{"compound": "NbI5* + H* → NbI4* + HI* on Si-terminated NbSi2(10-12) with a H precoverage of 9.8 per nm²", "system": "A = 1.53 nm²", "method": "rev-vdW-DF2", "remark": "the barrier may be too high, as the path starts above the reactants' lowest state; the surface itself rearranges; the layer rearranges into a higher form than its reference, and a lower one may exist", "Nb–I distance in the transition state, breaking bond [angstrom]": 4.74, "dTS(I-H), forming bond [angstrom]": 1.67, "magnitude of the TS imaginary frequency with the slab atoms held fixed [cm-1]": 17, "total net Bader charge of the adsorbed species in the TS geometry [e]": -0.42, "zero-point energy contribution to the forward activation barrier [eV]": -0.05}